Calculated properties

## uncovered (110) face of molybdenum, C atom (in C2H6Si; bonded to 3 H and Si) of the adsorbed product of the step SiMe3* → SiMe2* + Me* (earlier: SiMe3(NMe2) dissociates at its bond to NMe2), θ = 0.89 nm⁻²
r2SCAN ΔSCF on r2SCAN+rVV10 geometries results
remark: its lab check passed, but had no case like this; the product may have lower forms
Fermi-referenced C 1s XPS binding energy calibrated to a single measured peak: 283.94 eV

## (OH + H)/Si(100)-(2×1) (one pair per dimer, all OH on one side of the row), C atom (in C4F5; bonded to 2 F and C; 1.1 Å above the adsorbate-free surface's top heavy atom) of reacted hexafluorobutadiene (split into C4F5 (on Si) and F (on Si)), θ = 0.85 nm⁻²
PBEsol ΔSCF on r2SCAN+rVV10 geometries results
remark: its lab check passed, but had no case like this; other products may be lower; less sure, as electrons probably drifted into a level that the hole pulls down
C 1s core-electron binding energy (CEBE) from the adsorbate-free substrate's vacuum level on a scale anchored to one measured line: 293.52 eV

## amorphous Al2O3 with 7.2 OH per nm², C atom (bonded to 2 H and 2 C; one of 2 alike) of intact adsorbed BuOH, coverage 0.90 per nm²
HSE06 ΔSCF on r2SCAN+rVV10 geometries results
remark: one small patch, and a learned potential made the glass; the surface is metastable, as it has a lower form
C 1s core-electron binding energy (CEBE) from the adsorbate-free substrate's vacuum level on a scale anchored to one measured line: 290.41 eV

## hydroxylated (-111) surface of monoclinic ZrO$_{2}$ with 4.5 bridging OH groups per nm², C atom (in C9H17N2O3Zr; bonded to 3 H and N; one of 4 alike) of the adsorbed product of the step O-Zr(C5H5)(NMe2)2* + O3 → O-Zr(NMe2)2(C5H5O3)* (earlier: ZrCp(NMe2)3 binds at O-H and loses NMe2 as HNMe2), θ = 0.75 nm⁻²
HSE06 ΔSCF on r2SCAN+rVV10 geometries results
remark: its lab check passed, but had no case like this; the product may have lower forms
C 1s core-electron binding energy (CEBE) from the adsorbate-free substrate's vacuum level on a scale anchored to one measured line: 290.01 eV

## low-cristobalite SiO$_{2}$ (101) facet terminated by single silanols at 4.9/nm², C atom (in a molecule with no bond to the surface; bonded to 3 H and O) of intact adsorbed MeOH, θ = 0.61 nm⁻²
r2SCAN ΔSCF on r2SCAN+rVV10 geometries results
remark: its lab check passed, but had no case like this
C 1s core-electron binding energy (CEBE) from the adsorbate-free substrate's vacuum level on a scale anchored to one measured line: 292.70 eV

## bare Cu(111), C atom (bonded to 2 H and O, and to Cu of the surface) of intact adsorbed HCHO, coverage 1.14 per nm²
PBEsol ΔSCF on r2SCAN+rVV10 geometries results
Fermi-referenced C 1s XPS binding energy calibrated to a single measured peak: 284.37 eV

## bare Ru(0001), C atom (in C2H6ClSi; bonded to 3 H and Si, and to Ru of the surface) of reacted SiMe2Cl2 (split into C2H6ClSi (on Ru) and Cl (on Ru)), coverage 0.99 per nm²
RPBE ΔSCF on r2SCAN+rVV10 geometries results
remark: its lab check passed, but had no case like this; other products may be lower
Fermi-referenced C 1s XPS binding energy calibrated to a single measured peak: 283.72 eV

## amorphous HfO$_{2}$ bearing 6.7 OH groups per square nanometer, C atom (bonded to 3 H and C; one of 4 alike) of intact adsorbed Si(OEt)4, θ = 0.84 nm⁻²
HSE06 ΔSCF on r2SCAN+rVV10 geometries results
remark: its lab check passed, but had no case like this; one small patch, and a learned potential made the glass; a bond of the surface opens
C 1s core-electron binding energy (CEBE) from the adsorbate-free substrate's vacuum level on a scale anchored to one measured line: 289.75 eV

## bare TiN(100), C atom (in C3H5O2; bonded to 2 O and C) of reacted EtCOOH (split into C3H5O2 (on Ti) and H (on Ti)), coverage 0.86 per nm²
r2SCAN ΔSCF on r2SCAN+rVV10 geometries results
remark: its lab check passed, but had no case like this; other products may be lower
Fermi-referenced C 1s XPS binding energy calibrated to a single measured peak: 287.60 eV

## pristine RuAl (110) facet, C atom (in C8H10O2Ru; bonded to 3 C and Ru; one of 2 alike) of reacted tricarbonyl(2,3-dimethylbutadiene)ruthenium (split into C8H10O2Ru (on Al and Ru) and CO (on Ru)), θ = 1.00 nm⁻²
RPBE ΔSCF on r2SCAN+rVV10 geometries results
remark: its lab check passed, but had no case like this; other products may be lower; a charge-transfer final state, so the main line may lie higher
Fermi-referenced C 1s XPS binding energy calibrated to a single measured peak: 284.36 eV

## gaseous butanethiol (BuSH), C atom (bonded to 3 H and C), free molecule
r2SCAN ΔSCF on r2SCAN+rVV10 geometries results
C 1s core-electron binding energy (CEBE) relative to vacuum after calibration to a single measured line: 290.64 eV
C 1s CLS relative to C coordinated to 4 H in an isolated CH$_{4}$ molecule: -0.20 eV
initial-state contribution to the carbon 1s chemical shift from carbon with 4 bonded hydrogen neighbours in CH$_{4}$ vapour: 0.37 eV
final-state effect on the C 1s core-electron binding energy shift from C bonded to 4 H in gaseous CH$_{4}$: -0.57 eV

## gaseous triisopropylgallium (Ga(iPr)3), C atom (bonded to H, 2 C and Ga; one of 3 alike), free molecule
PBEsol ΔSCF on r2SCAN+rVV10 geometries results
remark: its lab check passed, but lacked some of these elements
C 1s core-electron binding energy (CEBE) relative to vacuum after calibration to a single measured line: 289.59 eV
C 1s CLS relative to C coordinated to 4 H in an isolated CH$_{4}$ molecule: -1.25 eV